Calculated properties

Calculations on Pb2CuO2ClBr [I4mm, No. 107] with MACE-MPA-0 (machine-learned potential) yield a formation energy of -1.05 eV per atom.
Calculations on Au7Ag [Fm-3m] with HSE06 yield a formation energy of -0.02 eV per atom.
With PET-OMAD-S (machine-learned potential), we obtain for Pb4SnS4Te [I4mm, No. 107] a formation energy of -0.46 eV per atom.
Calculations on Mg2Hf2Nb [I4/mmm] with r²SCAN yield a formation energy of 0.09 eV per atom.
Calculations on NaBiS2 [R-3m, No. 166] with PET-OMat-S (machine-learned potential) yield a formation energy of -0.75 eV per atom.
Calculations on CaInBr6 [Fm-3m, No. 225] with SCAN+rVV10 yield a formation energy of -1.27 eV per atom.
With PBEsol, we obtain for Ta3V2Al6 [Cmmm, No. 65] a formation energy of -0.13 eV per atom.
With r²SCAN, we obtain for ZnCd5Se3Te3 [Pm, No. 6] a formation energy of -0.63 eV per atom.
Calculations on TaIr3O8 [R-3, No. 148] with HSE06 yield a formation energy of -1.23 eV per atom.
With TM, we obtain for Pd5PbAs [P4/mmm, No. 123] (remark: doubtful: it includes the strain energy of another functional's geometry) a formation energy of -0.37 eV per atom.
Calculations on BaSrHfS4 [P21/m, No. 11] with PBEsol yield a formation energy of -1.87 eV per atom.
Calculations on Fe5RhPt2 [I4/mmm, No. 139] with PBEsol yield a formation energy of -0.06 eV per atom.